Computed values

4H-silicon carbide, complex formed by an interstitial nitrogen atom and an interstitial oxygen atom (Nᵢ–Oᵢ), 4H polytype, charge +2, spin 1/2, about Cs symmetry, nucleus: C with 1 N at 1.43 Å, 1 O at 1.43 Å and 2 Si at 1.90 Å, 1.43 Å from the atom with the most spin | hybrid DFT (HSE06) | isotropic ¹³C hyperfine coupling constant -12.3 MHz | ¹³C anisotropic hyperfine parameter b (A∥ = a + 2b) 12.3 MHz | net spin within the atom's Voronoi cell 0.093 electrons | Np↑ − Np↓ in the atom's PAW sphere 0.049 electrons